compound, symmetry, system, theory, remark, result
cubic CaSO4, F-43m, "ε_[111] = -2%, uniaxial", PBEsol+D3(BJ), doubtful, hole effective mass mh* harmonically averaged over directions 3.464 m_e
trigonal WMo3S3Se5, P3m1, shear strain of +1.5% between the [0001] and [1-100] directions, PBE+D3(BJ), -, energy difference ΔE with respect to the unstrained lattice 0.314 meV atom⁻¹; shear stress τ 0.340 GPa
B-Ta2O5, C2/c, -, PBEsol, -, hole effective mass mh* harmonically averaged over directions 3.867 m_e
orthorhombic VHf2NbC4, Pmmm, "(001) plane strained biaxially by -3%, remaining dimensions unchanged", TPSS, -, N(E) within ~0.2 eV of EF 0.355 states/eV per atom
TiNbRh4Al2, Pmm2, -, r²SCAN+rVV10, -, N(E) within ~0.2 eV of EF 0.651 states/eV per atom
monoclinic TaW3Mo3, Cm, -, SevenNet-0 (machine-learned potential), without LO-TO splitting, top zone-centre optical mode 176 1/cm
tetragonal InBP2, P-4m2, -, r2SCAN, -, theoretical direct band gap 0.702 eV
cubic KSrNbTaO6, F-43m, -, r2SCAN, -, enthalpy of formation -3.07 eV/atom
trigonal MgZn2O3, P-3m1, biaxially strained by +4.5% in the (0001) plane, PBEsol, -, total (electronic + ionic) dielectric constant 27.3
monoclinic InGa5N6, Cm, biaxially strained by +1% in the (001) plane, GFN1-xTB (tight binding), -, average volume per atom 13.7 Å3/atom
trigonal Zn3S2Se, P3m1, biaxially strained by +1.5% in the (0001) plane, PBE, -, average volume per atom 21.8 Å3/atom
monoclinic In5AlN6, Cm, "[100] axis strained by +2.25%, remaining dimensions unchanged", LDA, -, energy difference ΔE with respect to the unstrained lattice 5.163 meV atom⁻¹; uniaxial stress σ (positive in tension) 5.015 GPa